Computed values

cubic boron nitride, C atom occupying a B lattice site next to a C atom occupying a N lattice site, charge +1, spin 1/2, about Cs symmetry, nucleus: N with 1 C at 1.52 Å and 3 B at 1.58 to 1.60 Å, 2.43 Å from the atom with the most spin; r2SCAN on HSE06 geometries; ¹⁴N nuclear quadrupole coupling constant 2.81 MHz; N↑ − N↓ in the atom's Voronoi cell 0.027 electrons
6-atom Zn cluster on the bare GaN(10-10) surface, lowest-energy geometry found, no chemical reaction with the support; rev-vdW-DF2 (remark: the same calculation in r2SCAN+rVV10 missed its lab check; a larger cell may hold a lower, longer shape); cluster binding energy per atom vs. separated adatoms on the surface (positive = bound) 0.12 eV; energy required to detach a single atom from the cluster onto the bare surface as an isolated adatom 0.00 eV; ΔE per atom relative to bulk metal 0.14 eV; average binding energy per atom of the supported cluster, free-atom reference (positive = bound) 0.96 eV; dissociation energy into adsorbed 4-atom and 2-atom clusters 0.49 eV; dissociation energy into adsorbed 3-atom and 3-atom clusters 0.51 eV